{"formula": "RhAl", "sg": "Pm-3m", "case": "randomly placed F atoms on Rh sites, 11.8 per 100 lattice sites, or 24% of the Rh sites", "xc": "GGA-PBEsol", "remark": "the lattice partly rebuilt itself on relaxing", "minimum F–F nearest-neighbor distance [Å]": 2.15, "d_min(F–Rh) [Å]": 2.23, "d_min(F–Al) [Å]": 1.77, "minimum Rh–Rh nearest-neighbor distance [Å]": 2.81, "d_min(Rh–Al) [Å]": 2.39, "minimum Al–Al nearest-neighbor distance [Å]": 2.68}